O₄SeTe (C222₁, No. 20); r²SCAN; electron effective mass: 1.65 m_0
LaIrSn3, (100) film, about 10 Å thick (on the ordered crystal's own axes); PBEsol; average DOS within approximately ±0.2 eV of the Fermi level: 0.465 states/eV per atom
As₂GaPd₇ (I4/mmm, No. 139), (100) face, film thickness 5.9 Å; HSE06; average DOS within approximately ±0.2 eV of the Fermi level: 0.251 states/eV per atom
MgGa2GeN4 (I-42m); r²SCAN; enthalpy of formation: -0.67 eV per atom